## orthorhombic NbVMo6 in Amm2, Hf on the Nb site (Hf_Nb), 1 of 4 replaced
r²SCAN+SOC results
mean density of states in a window of roughly ±0.4 eV centred on EF: 0.515 states/eV per atom

## Mg8Ag6AlGa in I4/mmm
AM05 results
remark: doubtful: it includes the strain energy of another functional's geometry
formation energy: -0.19 eV/atom

## rhombohedral vanadium(IV) telluride in R3m, sheet, 1L
vdW-DF2 results
magnetic moment per atom: 0.33 μB per atom

## cubic barium silicide
DFT-r2SCAN results
calculated energy separation between the highest filled and lowest empty states: 0.175 eV